Calculated properties

[DFT-HSE06] cubic boron nitride, C atom occupying a N lattice site next to a Si atom occupying a B lattice site, charge +1, spin 1/2, about C3v symmetry, nucleus: B with 4 N at 1.56 Å, 2.83 Å from the atom with the most spin, mean of 3 alike (remark: probably depends on the cell's size; in a test radical the isotropic part was over 25% off the all-electron value): boron-11 hyperfine tensor eigenvalue closest to zero = -4.29 MHz, intermediate-magnitude principal value of the ¹¹B hyperfine tensor = -5.12 MHz, ¹¹B principal hyperfine component Azz (largest in magnitude) = -5.85 MHz, core-polarization correction to the ¹¹B Fermi-contact hyperfine coupling = 0.47 MHz